Computed values

Crystal  Symmetry  Case  Theory  Remark  Result
HfCp2Cl2 adsorbed on bare RuO2(110)  -  coverage 0.85 per nm², intact  r2SCAN+rVV10  the slab's magnetism is unchecked; the slab's magnetism is probably much exaggerated; at best metastable, as a reacted form is lower in r2SCAN+rVV10  distortion energy of the surface on adsorption 0.14 eV; molecular deformation energy on adsorption 0.06 eV; adsorbate-surface interaction energy relative to the deformed fragments -2.39 eV; nonlocal correlation contribution to the adsorption energy (dispersion) -0.78 eV
SiC  P63mc  4H polytype, in shear on (11-22) along [11-2-3], other stresses relaxed  r²SCAN  -  separation of the silicon–carbon neighbours most extended by the load when sheared to 33.2% strain 2.201 angstrom; separation of the silicon–carbon neighbours most extended by the load when sheared to 35% strain 2.010 angstrom